First-principles data

With r²SCAN, we obtain for ordered Ba0.5Sr0.5Al2Te2Se2 (space group C222) a mean electron effective mass of 0.44 m_e.